{"compound": "InAgAu", "space_group": "I4mm, no. 107", "system": "neutral missing Ag atom, 27-atom cell", "method": "HSE06", "average DOS within approximately ±0.4 eV of the Fermi level [states/eV per atom]": 0.293}
{"compound": "TcNa2I6", "space_group": "R-3, no. 148", "system": "substitutional Se impurity at the I site, 1 in 24", "method": "HSE06", "remark": "doubtful: the cells may be in different spin or electronic states, so their differences needn't come from the stated change", "average DOS within approximately ±0.4 eV of the Fermi level [states/eV per atom]": 0.389}
{"compound": "BiAg3Te4", "space_group": "C2/m, no. 12", "method": "PBEsol", "average DOS within approximately ±0.4 eV of the Fermi level [states/eV per atom]": 0.421}
{"compound": "ordered Zr1.5Ti1.5Ir", "space_group": "R32, no. 155", "method": "rSCAN", "average DOS within approximately ±0.4 eV of the Fermi level [states/eV per atom]": 1.153}
{"compound": "CuLaP", "space_group": "Cmcm, no. 63", "method": "BEEF-vdW", "average DOS within approximately ±0.4 eV of the Fermi level [states/eV per atom]": 0.632}
{"compound": "pyrochlore Ir2La2O7", "system": "substitutional F impurity at the O site (next to 4 La), 1 in 28", "method": "r2SCAN+D3(BJ)", "average DOS within approximately ±0.4 eV of the Fermi level [states/eV per atom]": 0.396}
{"compound": "Zr4AuSnC2", "space_group": "P-6m2", "system": "neutral H interstitial, 32-atom cell", "method": "HSE06", "average DOS within approximately ±0.4 eV of the Fermi level [states/eV per atom]": 0.428}
{"compound": "PtLuAs", "space_group": "P6_3/mmc, no. 194", "method": "HSE06", "average DOS within approximately ±0.4 eV of the Fermi level [states/eV per atom]": 0.174}
{"compound": "Rh9HfSc2", "space_group": "P4/mmm, no. 123", "method": "HSE06", "average DOS within approximately ±0.4 eV of the Fermi level [states/eV per atom]": 0.589}
{"compound": "CaBaSb", "space_group": "P4/nmm, no. 129", "system": "neutral missing Sb atom, 24-atom cell", "method": "HSE06", "average DOS within approximately ±0.4 eV of the Fermi level [states/eV per atom]": 1.036}
{"compound": "4Hb-tantalum disulfide", "system": "substitutional Mg impurity at the Ta site (site 1 of 2), 1 in 12", "method": "HSE06+D3(BJ)", "average DOS within approximately ±0.4 eV of the Fermi level [states/eV per atom]": 0.357}
{"compound": "Al9Ni2", "space_group": "P2_1/c, no. 14", "system": "neutral Al on the Ni site, 44-atom cell", "method": "LDA", "average DOS within approximately ±0.4 eV of the Fermi level [states/eV per atom]": 0.343}
{"compound": "Al4Ni3Ru", "space_group": "Cmmm, no. 65", "system": "substitutional Ir impurity at the Ru site, 1 in 4", "method": "r2SCAN", "average DOS within approximately ±0.4 eV of the Fermi level [states/eV per atom]": 0.438}
{"compound": "Zn3Cu4", "space_group": "I4/mmm, no. 139", "method": "WC", "average DOS within approximately ±0.4 eV of the Fermi level [states/eV per atom]": 0.265}
{"compound": "PdNb6Ta5", "space_group": "Immm, no. 71", "method": "HSEsol", "average DOS within approximately ±0.4 eV of the Fermi level [states/eV per atom]": 0.800}
{"compound": "ZnPdCoO4", "space_group": "Imma, no. 74", "method": "PBEsol", "average DOS within approximately ±0.4 eV of the Fermi level [states/eV per atom]": 0.387}